Simulation summary

DFT (PBEsol) predicts that Mo_V in V2AgNaO4F4 [P2/c, monoclinic] (1 of 8 replaced) has a net spin moment of the cell of 1 μB and a largest spin moment on one atom of 0.553 μB. HSE06 hybrid DFT gives SnNa4Se4(001) [P-42_1c, tetragonal] (film 10.9 angstroms in thickness) (remark: doubtful: it includes the strain energy of another functional's geometry) a surface energy of 0.31 J/m2.